Calculated properties

GGA-PBEsol predicts that a (100) slab of intermetallic Ti2Pd3 [#63] (t_film = 21.1 Å) has a surface energy per unit area of 2.14 J/m^2.
GGA-PBEsol predicts that a (001) slab of bismuth gallium oxide BiGaO3 [#14] (t_film = 15.1 Å) has a surface energy per unit area of 0.46 J/m^2.
r²SCAN predicts that Ba substituting for Hf (12-fold site) in Hf5Te4 [I4/m] (1 in 15) has a DOS within ~0.4 eV of E_F of 0.574 states/eV per atom.
vdW-DF3-opt1 predicts that the iridium indium boride Ir3InB [#221] has a DOS within ~0.4 eV of E_F of 0.411 states/eV per atom.